Simulation summary

optB88-vdW//rev-vdW-DF2 run on surface reaction CH₃OH_ads → CH₂OH_ads + H_ads on Mo(110) with 10.7 × 10¹⁴ cm⁻² of preadsorbed F, supercell area of 1.12 nm² (remark: the same calculation in rev-vdW-DF2 missed its lab check on clean surfaces' barriers; the layer rearranges into a higher form than its reference, and a lower one may exist; the layer has a lower arrangement that the search missed; the barrier may be too high, as the path starts above the reactants' lowest state; counts from the reactant's rearranged layer; the top may be too high, as its layer is in a higher form than the reactant's) finished: reverse barrier referenced to the products adsorbed separately = 1.17 eV
r²SCAN on r²SCAN+rVV10 geometries run on bare anatase TiO2(101), Mo atom (bonded to 2 O and 2 Cl, and to O of the surface) of intact adsorbed MoO2Cl2, coverage 0.86 per nm² (remark: partly dissociated, with a bond stretched by over 18%; less sure, as electrons probably drifted into a level that the hole pulls down) finished: q_Bader(Mo) with the core hole (hole charge included) = 2.27 e, Bader electrons gained by the adsorbate upon core-hole creation (overestimates the charge transfer) = 0.44
r²SCAN run on amorphous In-Ga-Zn-O (In:Ga:Zn = 1:3:6), O atom (bonded to 1 In, 1 Ga and 2 Zn; 3.75 Å from the defect) at interstitial H (charge -1; as a hydroxyl; nearest metals Ga at 2.4 Å, Zn at 2.5 Å, Zn at 2.6 Å, Zn at 2.7 Å and Ga at 2.9 Å) (remark: not checked against measurements; a learned potential made the glass; metals trap two of the electrons, and in HSE06 such forms are almost never as stable as charge +1; includes a lasting rearrangement of the glass; without the cell's charged background, about 0.2 eV higher per unit of positive charge; with the core hole its sign may differ) finished: initial-state ΔBE(O 1s) vs. the O mean in the defect-free film = 0.31 eV, O 1s binding energy shift in the initial-state approximation, relative to the same atom without the defect = 0.06 eV
LDA run on polar orthorhombic (Pca21) HfO₂ with 6.25% Si on the cation sites, the dopants filling adjacent cation planes in turn, normal to the b axis, unstrained Hf₃₀Si₂O₆₄ supercell (remark: not checked against measurements) finished: orientationally averaged ε_∞ = 5.06
HSE06 ΔSCF on r²SCAN+rVV10 geometries run on bare amorphous InGaZnO4, O atom (bonded to H and O, and to Zn of the surface; donating an H bond to O) of intact adsorbed H2O2, coverage 0.86 per nm² (remark: not checked against measurements; one small patch, and a learned potential made the glass; at best metastable, as a reacted form is lower; less sure, as electrons probably drifted into a level that the hole pulls down) finished: BE(O 1s) − BE(O 1s of O bonded to H and O in gaseous H₂O₂) = -1.30 eV
transition-state theory on rev-vdW-DF2//r²SCAN+rVV10 run on H/Ge(100)-(2×1) with H-Ge-Ge-H dimers, etch step (*Ge)2(*GeH)GeF + HF(g) + HF(g) → (*Ge)2GeF2 + *GeH2 + HF(g) (HF breaking the Ge-Ge dimer bond, with a second HF as the proton's relay), cell area 1.28 nm² (remark: r2SCAN+rVV10 missed its lab check on barriers; a higher saddle may lie on the way) finished: log₁₀ of the surface reaction rate constant k (s⁻¹) from the adsorbed state at 25 °C = -11.2, log₁₀ of the surface reaction rate constant k (s⁻¹) from the adsorbed state at 250 °C = -1.1, log₁₀ of the surface reaction rate constant k (s⁻¹) from the adsorbed state at 600 °C = 4.3
B2GP-PLYP-D3(BJ)//ωB97X-D3(BJ) run on the gas-phase dissociative electron attachment e⁻ + Bi(OMe)3 → Bi(OMe)2⁻ + OCH3 (remark: not checked against measurements) finished: 0 K thermochemical limit for the reaction = 1.34 eV
ωB97M-V/SMD//B3LYP-D4 with no outer waters run on the aqueous equilibrium [TiCl5(H2O)]⁻ + Cl⁻ ⇌ [TiCl6]²⁻ + H2O (remark: this method missed its lab check; the method's mean absolute error on like measurements is 8.1 log units) finished: common logarithm of the equilibrium binding constant at 25 °C = 2.0, standard free energy of reaction (ΔG°_r, 25 °C) = -11.7 kJ/mol
transition-state theory on rev-vdW-DF2//r²SCAN+rVV10 run on clean W(110), reaction [C2H5O]* + HfCl4 → Cl* + [C2H5O]HfCl3 at a full inhibitor layer of ethanol (bound by EtOH → C2H5O* + ½ H2; 6.7 per nm²), less one molecule per cell,, supercell area 1.48 nm², p_gas = 10 Pa (remark: not checked against measurements; from a constrained structure, not a true saddle; the reference layer relaxed to a lower form; the separated products may be too high; the top may be a constrained point on the way into the layer; with estimated vibrations) finished: log10 of the net turnover frequency in s⁻¹ at 150 °C, neglecting competing reactions = -12.3, log10 of the net turnover frequency in s⁻¹ at 250 °C, neglecting competing reactions = -10.1, log10 of the net turnover frequency in s⁻¹ at 350 °C, neglecting competing reactions = -8.6
r²SCAN run on amorphous gallium-zinc oxide (1:2 Ga:Zn), Zn atom (bonded to 4 O; 3.94 Å from the defect) at interstitial H (charge -1; as a hydroxyl; nearest metals Zn at 2.3 Å, Zn at 2.4 Å, Ga at 2.6 Å, Ga at 2.6 Å and Ga at 2.9 Å) (remark: such values missed their lab check; a learned potential made the glass; metals trap two of the electrons, and in HSE06 such forms are almost never as stable as charge +1) finished: ⁶⁷Zn NMR quadrupolar coupling parameter C_Q = 30.7 MHz, electric-field-gradient (EFG) asymmetry η = 0.84
scalar-relativistic PBE0 run on an isolated pair of neutral Na and K atoms, lowest electronic state found, head-on collision, by centre-of-mass energy (remark: not checked against measurements) finished: closest-approach distance at 1 eV = 2.178 Å, closest-approach distance at 3 eV = 1.848 Å, closest-approach distance at 10 eV = 1.501 Å, closest-approach distance at 30 eV = 1.204 Å, closest-approach distance at 100 eV = 0.855 Å, closest-approach distance at 300 eV = 0.608 Å
RPBE + transition-state theory with r²SCAN vibrations run on TiSi in Pnma, off-stoichiometric, +0.2 at.% Ti (remark: the same calculation in r2SCAN missed its lab check on diffusion in compounds; leaves out a mechanism that could be faster; a lower path may exist) finished: E_a(D_f.u., ∥ a, 300 °C) for net transport of whole formula units, non-tracer = 3.21 eV, log10[D_f.u. (cm² s⁻¹)] for net mass transport, not tracer diffusion, at 100 °C, ∥ a = -45.3, log10[D_f.u. (cm² s⁻¹)] for net mass transport, not tracer diffusion, at 300 °C, ∥ a = -30.2, log10[D_f.u. (cm² s⁻¹)] for net mass transport, not tracer diffusion, at 400 °C, ∥ a = -26.0
r²SCAN+rVV10//rev-vdW-DF2 run on B2 on Si-terminated CoSi₂(111) (remark: the same calculation in rev-vdW-DF2 missed its lab check) finished: formation energy w.r.t. BH₃(g) + H₂(g) = -1.46 eV
scalar-relativistic r²SCAN run on In–Lu pair (neutral atoms, isolated), lowest state identified, negative values mean the lutetium end is negative finished: electric dipole moment μ(r = 0.9 Å) = 4.19 D, electric dipole moment μ(r = 1 Å) = 4.18 D, electric dipole moment μ(r = 1.1 Å) = 1.51 D, electric dipole moment μ(r = 1.2 Å) = 2.10 D, electric dipole moment μ(r = 1.3 Å) = 2.55 D, electric dipole moment μ(r = 1.4 Å) = 2.77 D
harmonic transition-state theory on r²SCAN+rVV10//rev-vdW-DF2 run on reaction Rh(C2H4)2(Cp)* → Rh(C2H4)(Cp)* + C2H4* on Rh(111) precovered with 1.9 (Cp) per nm², supercell area of 1.57 nm² (remark: the same calculation in rev-vdW-DF2 missed its lab check on clean surfaces' barriers; only an estimate, as no saddle converged; the slab's lower magnetic state isn't used; may be too fast, as any rise to the separated fragments isn't counted) finished: lg(k_fwd/s⁻¹) at 200 °C = 2.5, lg(k_fwd/s⁻¹) at 300 °C = 4.7, lg(k_fwd/s⁻¹) at 400 °C = 6.2
ωB97M-V//PBE0-D3(BJ) run on gas-phase reaction Nb(OiPr)5 → Nb(OiPr)4 + OiPr (remark: not checked against measurements) finished: enthalpy of bond dissociation at 298 K = 380.0 kJ/mol, Δ_rG (298 K, 1 bar) = 317 kJ/mol, Δ_rG (500 K, 1 bar) = 273 kJ/mol, Δ_rG (700 K, 1 bar) = 229 kJ/mol
RPBE//r²SCAN+rVV10 run on fluorine-passivated β-Ga₂O₃(010) with 11.6 fluorine atoms per nm², reaction Ga* + N2H4(g) → Ga(N2H4)* at a top Ga atom (originally bonded to 3 F and 2 O), 1.37 nm² supercell (remark: not checked against measurements; the surface is metastable, as it has a lower form) finished: ligand uptake energy (negative = exothermic) = -1.38 eV
r²SCAN run on the midpoint of the slip by 1/6[11-2] on (111) in a random fcc Ag0.833Zn0.167 alloy, without segregation (remark: rough) finished: rigid-body expansion along the fault-plane normal = 0.07 Å
transition-state theory on r²SCAN+rVV10 run on hydroxylated monoclinic ZrO₂(-111) with 4.5 bridging OH nm⁻², trimethoxy(propyl)silane adsorbed, supercell area 1.33 nm², p_gas = 10 Pa (remark: not checked against measurements; includes a rearrangement of the surface) finished: log10(θ) at adsorption-desorption equilibrium for the intact molecule, 250 °C, reactions ignored = 0.0
rev-vdW-DF2 run on the reaction Ir(cod)(Cp)* → Ir(cod)* + (Cp)* on Ir(111), cod: 1,5-cyclooctadiene (remark: this method missed its lab check; the saddle is mainly another motion than the bond's breaking) finished: activation energy from the adsorbed reactant = 1.08 eV, apparent activation energy relative to the gas-phase reactant = -0.14 eV
rev-vdW-DF2 run on reaction Ni(iPr-amd)2* + H* → Ni(iPr-amd)* + HiPr-amd* on Al/Ni-terminated NiAl(110), HiPr-amd: N,N'-diisopropylacetamidine, iPr-amd: N,N'-diisopropylacetamidinate (remark: this method missed its lab check; the saddle is only one stage's, and another may be higher; DFT didn't follow the whole path) finished: reaction barrier referenced to the separately adsorbed reactants = 0.49 eV
LAK on r²SCAN geometries run on amorphous In-Ga-Zn oxide (In:Ga:Zn = 2:1:1), Zn atom (bonded to 4 O; 3.10 Å from the defect) at interstitial H (charge -1; as H on metal; nearest metals In at 1.8 Å, Zn at 2.0 Å, In at 2.8 Å, In at 2.9 Å and Ga at 2.9 Å) (remark: such values missed their lab check; a learned potential made the glass; usually not the lowest form at this charge) finished: ⁶⁷Zn NMR quadrupolar coupling parameter C_Q = 14.8 MHz
transition-state theory on optB88-vdW//r²SCAN+rVV10 run on amorphous Si₃N₄ surface with 4.3 NH₂ nm⁻² and 4.3 NH nm⁻², reaction N-H* + SiMe3(NHSiMe3) → N-SiMe3* + SiMe3(NH2) (SiMe3(NHSiMe3) = hexamethyldisilazane), supercell area 1.16 nm², p_gas = 10 Pa (remark: r2SCAN+rVV10 missed its lab check on sticking probabilities; its edge-sharing tetrahedra may be unusually reactive; one patch of a glass that a learned potential made; the slab has a lower form) finished: log10 of the net turnover frequency in s⁻¹ at 150 °C, neglecting competing reactions = -10.6, log10 of the net turnover frequency in s⁻¹ at 250 °C, neglecting competing reactions = -9.0, log10 of the net turnover frequency in s⁻¹ at 350 °C, neglecting competing reactions = -7.8, log10 of the net turnover frequency in s⁻¹ at 450 °C, neglecting competing reactions = -7.0
HSE06-D3(BJ)//r²SCAN+rVV10 run on native oxide of tungsten, modeled as amorphous WO₃ with 4.1 OH per nm², reaction O-H* + Ru(tmm)(CO)3 → O-Ru(CO)3(tmm·H)* (Ru(tmm)(CO)3 = tricarbonyl(trimethylenemethane)ruthenium) at a full inhibitor layer of acetic acid (bound by AcOH + OH* → C2H3O2* + H2O; 3.4 per nm²), surface cell area 1.46 nm² (remark: not checked against measurements; one patch of a glass that a learned potential made) finished: adsorbed-product state energy with respect to the isolated reactants = 0.47 eV